Simulation summary

r²SCAN+rVV10 predicts that InMe3 adsorbed on bare tetragonal W2N(001), of the β-Mo2N type (coverage 0.68 per nm², reacted: split into InCH3 (on W) and 2 × CH3 (on W), 2 In-C bonds opened) (remark: the surface is metastable, as it has a lower form) has a shortest In-W bond length between adsorbate and surface of 2.87 Å, a shortest C-W bond length between adsorbate and surface of 2.17 Å and a shortest H-W bond length between adsorbate and surface of 2.03 Å.